Computed values

W₃Ti (P4/mmm) by HSE06 (remark: doubtful: it includes the strain energy of another functional's geometry) -> energy of formation 0.01 eV/atom
Cu₂CdSiSeSTe₂ (P1) by PBEsol -> energy of formation -0.28 eV/atom
Li2LuBiTe4 (P2/m) by PET-OMAD-S (machine-learned potential) -> energy of formation -0.79 eV/atom
PbSi₇C₈ (R3m) by r²SCAN -> energy of formation -0.01 eV/atom
Mg₃Ir₂ZnSi₂ (P3m1) by HSE06 -> energy of formation -0.65 eV/atom
Hf₂Zr₂S₃Se₅ (P3m1) by r2SCAN+D3(BJ) -> energy of formation -1.68 eV/atom
TiBiSe₂ (P6̄m2) by PET-OMat-S (machine-learned potential) -> energy of formation -0.77 eV/atom
ZrNi2Cu (I4/mmm) by MACE-MPA-0 (machine-learned potential) -> energy of formation -0.32 eV/atom
CaLaAg₂ (Fm3̄m) by mBEEF -> energy of formation -0.38 eV/atom
BaCaP2As2 (P-1) by PBEsol -> energy of formation -0.72 eV/atom
ZnCdCu₄O₆ (Pmm2) by rMS-RPBEl -> energy of formation -0.57 eV/atom
In3AlSb2As2 (R3m) by LDA (remark: doubtful: it includes the strain energy of another functional's geometry) -> energy of formation -0.16 eV/atom
Ti₈Si₅C (I4̄) by r²SCAN -> energy of formation -0.64 eV/atom
CdIn₄P₄Se (R3m) by PET-OMAD-S (machine-learned potential) -> energy of formation -0.27 eV/atom
Mg₂CdZn₂O₅ (R3m) by HSE06 -> energy of formation -1.87 eV/atom
Nb₂AsP (R3m) by MACE-MPA-0 (machine-learned potential) -> energy of formation -0.71 eV/atom